DFT results

r2SCAN meta-GGA gives Hf on Al's site next to a vacancy of O in θ-Al2O3 (space group C2/m) (in its lowest form at each charge) (remark: not checked against measurements) a relaxation volume of the defect with charge -1, electron chemical potential at the VBM of 8.3 Å^3, a relaxation volume (charge state -1, electron reservoir at the CBM) of 1.1 Å^3, a dΔE_f/dε for (001) in-plane biaxial strain (positive in tension), q = -1, ε_F = 0 at the VBM of -247 meV/% and a strain sensitivity of the charged-state formation energy at the VBM, q = -1, uniaxial tensile stress along [100], signed per unit tensile strain of 0 meV/%.